Task: estimate the r²SCAN shifted to the HSE06 gap result for GaCrSe₃ in Pnma.
Answer: refractive index along the a axis at 589 nm 3.25, index of refraction for b-polarized light (589 nm) 3.40 and n_c(589 nm) 3.21

Q: What does r²SCAN give for Mn₂FeCo₂IrAl₂ in P4̄m2?
A: The E_f is -0.37 eV/atom.